{"formula": "amorphous SiO₂ surface with an OH density of 4.1 nm⁻²", "case": "(cyclopentadienyl)tris(dimethylamido)hafnium adsorbed on a full inhibitor layer of benzotriazole (bound by benzotriazole + OH* → C6H4N3* + H2O; 2.1 per nm²), less one molecule per cell,, at a gas pressure of 10 Pa, in a 1.45 nm² simulation cell", "xc": "transition-state theory on ωB97M-V//r2SCAN+rVV10", "remark": "not checked against measurements; one patch of a glass that a learned potential made; the reference layer relaxed to a lower form; the slab has a lower form; with estimated vibrations", "log10 of the equilibrium fractional coverage by the intact molecule, ignoring reactions (250 °C)": -5.5}